Computed values

SrPt2ZnGa2 (P-3m1)
functional: DFT-r2SCAN
remark: metallic, and in good metals electrons carry most of the heat
K/μ: 3.21
speed of longitudinal sound waves: 3.64 km/s
shear wave velocity: 1.71 km/s
average elastic wave velocity v_m: 1.93 km/s
Debye characteristic temperature: 213 K
κ_L,min: 0.54 W/(m K)

CmRhIr (No. 74)
functional: DFT-r2SCAN
net magnetic moment: 6.97 μB per formula unit
magnetic polarization J: 1.50 T
spin polarisation P(E_F): 12 %

C12H14N2O3S3 (No. 2)
functional: DFT-HSE06
computed minimum direct energy gap: 3.46 eV
computed band gap including spin-orbit coupling: 3.40 eV

Cs5PaO6 (No. 12)
functional: r²SCAN+rVV10
Pa–O nearest-neighbor distance: 2.12 angstrom
Cs–O nearest-neighbor distance: 2.93 angstrom